Crystal  Symmetry  Case  Functional  Remark  Result
substitutional As at a site 1.8 Å below the Rh(100) surface  -  -  rev-vdW-DF2  this method missed its lab check on pure metals  formation energy of substitutional As at the Rh site relative to AsH₃(g) − 3/2 H₂(g) and Rh(s) -0.95 eV; E_segr from a like site at 3.7 Å depth to this site (negative if exothermic) -0.14 eV
abstraction reaction MoI₄ + SiH₃ → MoI₃ + SiH₃I in the gas phase  -  -  PW6B95-D3(BJ)//ωB97X-D3(BJ)  the same calculation in ωB97M-V missed its lab check on transition metals' reaction enthalpies  molar reaction enthalpy ΔrH at T = 298 K -78.9 kJ mol⁻¹
interstitial H in amorphous In-Ga-Zn oxide (In:Ga:Zn = 2:2:1)  -  168-atom sample no. 8  r²SCAN  a learned potential made the glass; not checked against measurements  mean energy over all O sites relative to the most stable form found, charge +1 0.80 eV; standard deviation of the energy distribution over all O sites, +1 charge state 0.38 eV
a-Al₂O₃ functionalized with OH at 7.2 groups/nm²  -  surface Al atom (bonded to 5 O; 3.2 Å below the surface's top heavy atom; one of 3 alike)  r²SCAN ΔSCF on r²SCAN+rVV10 geometries  one small patch, and a learned potential made the glass; the surface is metastable, as it has a lower form; its calibration, in a metal, may not carry over  Al 2p3/2 core-electron binding energy (CEBE) relative to vacuum after calibration to a single measured line 79.84 eV
the gas-phase dissociative electron attachment e⁻ + MoCl(PMe3) → MoCl⁻ + PMe3  -  -  ωB97M-V//ωB97X-D3(BJ)  not checked against measurements; a ground state's spin is unsure  0 K thermochemical threshold energy 0.47 eV
tetragonal PbTiO₃  -  Y atom occupying a Pb lattice site  HSE06  -  r_min(Y–O), charge state q = +1 2.32 Å; displacement of Y from the lattice site in charge state +1 0.15 Å; r_min(Y–O), charge state q = 0 2.31 Å; displacement of Y from the lattice site in charge state 0 0.19 Å
carbon-doped oxide (SiCOH) with one CH3 for every three Si (amorphous Si₃₀C₁₀O₅₅H₃₀ model)  -  one CO2 molecule, at the bottleneck of one simulation cell, in a ring of 11 Si and 11 O, centered 1.64 Å from the nearest atom of the unperturbed glass, shortest contact O–H 2.38 Å  transition-state theory on r²SCAN+rVV10  not checked against measurements; the glass is a bond-switching model; uncertain by an order of magnitude or more; a real film may be far more permeable  log10 P at 200 °C for that cell (dilute-gas permeability P in mol/(m·s·Pa)) -17.7; log10 P at 400 °C for that cell (dilute-gas permeability P in mol/(m·s·Pa)) -16.8
surface reaction TiCl₄(ads) + AlH₃(ads) → AlH₃Cl(ads) + TiCl₃(ads) on Al-terminated Al₃Ti(110)  -  -  RPBE//rev-vdW-DF2  -  activation energy relative to the separately adsorbed reactants 0.67 eV
β-Si₃N₄(0001) with mixed NH₂ (6.0 per nm²) and NH (6.0 per nm²) termination  -  reaction N-H* + Si2Cl6 → N-Si(SiCl3)Cl2* + HCl (first ligand exchange; SiCl3 = trichlorosilyl), surface cell area 1.50 nm²  r²SCAN+rVV10  other bonds change too  ZPE(separated products) − ZPE(separated reactants) -0.14 eV
gaseous Ir(OAc)  -  name: (acetato)iridium  binary-encounter-Bethe (BEB) theory on Hartree-Fock orbitals with an ωB97M-V threshold  not checked against measurements; its ionization threshold is unsure; Hartree-Fock's electronic state may differ from DFT's; a ground state's spin is unsure  electron-impact total ionization cross section (TICS) at 10 eV 0.220 Å²; electron-impact total ionization cross section (TICS) at 12 eV 0.830 Å²; electron-impact total ionization cross section (TICS) at 15 eV 2.19 Å²; electron-impact total ionization cross section (TICS) at 20 eV 4.86 Å²; electron-impact total ionization cross section (TICS) at 30 eV 8.89 Å²; electron-impact total ionization cross section (TICS) at 50 eV 12.4 Å²
F-terminated amorphous SiO₂ (4.1 F nm⁻²)  -  reaction MoCl5 → MoCl4* + Cl* (opening one of the surface's Si-O bonds), 1.45 nm² surface unit cell  r²SCAN+rVV10  one patch of a glass that a learned potential made; the slab has a lower form  Mo–O separation at the saddle point for the bond that forms 1.90 Å; Cl–Si separation at the saddle point for the bond that forms 2.10 Å; dTS(Mo–Cl) of the bond cleaved in the reaction 2.67 Å; dTS(O–Si) of the bond cleaved in the reaction 2.69 Å; TS imaginary frequency (lower bound) 19 cm⁻¹
molybdenum deposition via Mo(PF₃)₆(g) + 2 O₃(g) → Mo(s) + 6 POF₃(g)  -  -  r²SCAN+rVV10//rev-vdW-DF2  this method missed its lab check, putting depositions too far uphill  reaction energy without zero-point or thermal corrections -18.01 eV; reaction free energy ΔG(T = 200 °C, pi = 1 bar for each gas) -20.02 eV; reaction free energy ΔG(T = 300 °C, pi = 1 bar for each gas) -20.43 eV; reaction free energy ΔG(T = 400 °C, pi = 1 bar for each gas) -20.82 eV
alpha-GeSe  Pnma  interstitial N  HSE06  a lower state may be missing; this method missed its lab check  (1+/1-) charge transition level above the VBM 0.19 eV; (1+/1-) charge transition level below the CBM 1.16 eV
reaction MoOCl4* + SiH3* → MoOCl3* + SiH3Cl* on Si-terminated hexagonal MoSi2(10-11)  -  -  rev-vdW-DF2  this method puts whole depositions too far uphill  ΔEr (each adsorbed species calculated separately) 0.18 eV
amorphous 1:1:2 indium-gallium-zinc oxide  -  O atom (bonded to 2 In and 2 Zn at 2.02 to 2.29 Å), no defects, quench #3  HSE06 on r²SCAN geometries  such values missed their lab check; a learned potential made the glass  ¹⁷O quadrupolar coupling constant C_Q 3.02 MHz
hcp Ru(0001) / Sc-terminated C15 Al2Sc(111) junction  -  stacking listed from the bottom, 4:1 coincidence supercell, up to 0.6% strain, close-packed rows aligned  RPBE  the same calculation in r2SCAN missed its lab check; an idealized interface  work of adhesion between lower Ru and upper Al₂Sc 3.55 J/m2